{"formula": "Fe5Ge", "sg": "P-3m1", "xc": "DFT-r2SCAN", "remark": "doubtful", "volume [Å3/atom]": 12.0}
{"formula": "D019 Mn3Ga", "sg": "P63/mmc", "case": "Zr substituting for Mn, 1 in 18", "xc": "DFT-HSE06", "remark": "not the ground state", "N(E) within ~0.4 eV of EF [states/eV per atom]": 0.393, "near-EF spin polarization [%]": -37.40, "total spin magnetic moment of the cell [μ_B]": 71.17, "highest spin moment of any atom [μ_B]": 4.402}
{"formula": "Cd2SeTe (110) surface", "sg": "I-42d", "case": "8.9 Å thick film", "xc": "r2SCAN+D3(BJ)", "calculated Eg [eV]": 1.77}
{"formula": "BaAuAgGe2", "sg": "I-4m2", "case": "(100) surface, 4.6 Å film", "xc": "DFT-r2SCAN", "N(E) within ~0.2 eV of EF [states/eV per atom]": 0.620}
{"formula": "MgLa2GeO6", "sg": "R-3", "case": "Pb substituting for La, 1 in 6", "xc": "DFT-PBEsol", "energy of substitution [eV]": 7.26}
{"formula": "ScZrBi", "sg": "P4/nmm", "xc": "DFT-PBEsol", "remark": "without LO-TO splitting", "highest Γ-point phonon frequency [cm^-1]": 236}
{"formula": "CsVCl6", "sg": "F-43m", "case": "S substituting for Cl, 1 in 24", "xc": "PBEsol+SOC", "total spin magnetic moment of the cell [μ_B]": 0.990, "highest spin moment of any atom [μ_B]": 0.269, "largest magnitude of the atomic orbital moment μL [μ_B]": 0.020}
{"formula": "InGa2AlO6 (11-20) surface", "sg": "R-3", "case": "10.3 Å thick film", "xc": "DFT-PBEsol", "E_vac − E_CBM [eV]": 5.21}
{"formula": "oP10-FeB4", "case": "carbon-on-boron substitution (C_{B}) (6-fold site), substituted fraction x = 1/32", "xc": "DFT-HSE06", "energy of substitution [eV]": 1.96}
{"formula": "Ta2NbWC3 (11-20) surface", "sg": "R3m", "case": "6.2 Å thick film", "xc": "vdW-DF-cx", "remark": "doubtful: it includes the strain energy of another functional's geometry", "specific surface energy [J/m²]": 3.74}
{"formula": "MoP2", "sg": "Cmc2_1", "case": "indium-on-molybdenum substitution (In_{Mo}), doped with 12.5% indium", "xc": "DFT-HSE06", "N(E) within ~0.4 eV of EF [states/eV per atom]": 0.164}
{"formula": "RuBiSb (010) surface", "sg": "P2_1/c", "case": "13.6 Å thick film", "xc": "HSE12s", "calculated Eg [eV]": 0.32}
{"formula": "Be8SeO7", "sg": "P3m1", "xc": "DFT-PBEsol", "me* [mₑ]": 0.60}
{"formula": "LaAgMo2O8", "sg": "I-4", "case": "zinc-on-silver substitution (Zn_{Ag}), substituted fraction x = 1/4", "xc": "DD-RSH-CAM", "remark": "doubtful: the run may have ended in a false, metastable or unconverged electronic or spin state", "calculated maximum bandgap in the neighbourhood of the Fermi energy [eV]": 3.813, "calculated energy gap between occupied and unoccupied states [eV]": 0.000, "total spin magnetic moment of the cell [μ_B]": 0.500, "highest spin moment of any atom [μ_B]": 0.353}
{"formula": "alpha-V2O5", "sg": "Pmmn", "case": "manganese-on-vanadium substitution (Mn_{V}), substituted fraction x = 1/8", "xc": "DFT-HSE06", "remark": "doubtful: it includes the strain energy of another functional's geometry", "energy of substitution [eV]": 5.07}
{"formula": "Sc2As (001) surface", "sg": "P4/nmm", "case": "22.3 Å thick film", "xc": "DFT-PBEsol", "workfunction [eV]": 2.69}
{"formula": "Ta7Mo", "case": "(100) film, ~9 Å thick ({110} of the parent cubic lattice), outermost Mo replaced by Cr", "xc": "DFT-PBEsol", "N(E) within ~0.2 eV of EF [states/eV per atom]": 1.157}
{"formula": "AgC4N3", "sg": "Ima2", "case": "boron-on-carbon substitution (B_{C}) (site 3 of 3), substituted fraction x = 1/32", "xc": "DFT-r2SCAN", "total spin magnetic moment of the cell [μ_B]": 1, "highest spin moment of any atom [μ_B]": 0.196}
{"formula": "Y2Ni4ZnAs3", "sg": "P-4m2", "xc": "DFT (LDA)", "N(E) within ~0.4 eV of EF [states/eV per atom]": 0.562}
{"formula": "Na4GaI5 (100) surface", "sg": "C2/m", "case": "13.1 Å thick film", "xc": "MS1", "VBM depth below vacuum [eV]": 5.19}
{"formula": "ZrSb", "sg": "Cmcm", "case": "neutral hydrogen interstitial (H_{i}), calculated in a cell of 36 atoms", "xc": "HSEsol", "N(E) within ~0.4 eV of EF [states/eV per atom]": 0.418}
{"formula": "AlB2 (11-20) surface", "sg": "P6/mmm", "case": "9.0 Å thick film", "xc": "LDA (VWN)", "remark": "doubtful: it includes the strain energy of another functional's geometry", "specific surface energy [J/m²]": 2.50}
{"formula": "NbVCu2Ge4", "sg": "P4mm", "case": "Ta substituting for V, 1 in 4", "xc": "DFT-PBEsol", "energy of substitution [eV]": -0.16}
{"formula": "Ge (101) surface", "sg": "P4_2/mnm", "case": "H-terminated 9.7 Å slab", "xc": "TASK", "calculated direct band gap [eV]": 2.377}